Calculated properties

At the RPBE level, GaSc2AlO6 (space group R3) (remark: doubtful: it includes the strain energy of another functional's geometry) shows a ΔE_mix vs. R3 GaAl₃O₆ and R3 GaSc₃O₆ of 20.86 meV/atom. At the PBE level, GaScAl₂O₆ (space group R3) (remark: doubtful: it includes the strain energy of another functional's geometry) shows a ΔE_mix vs. R3 GaAl₃O₆ and R3 GaSc₃O₆ of 23.72 meV/atom.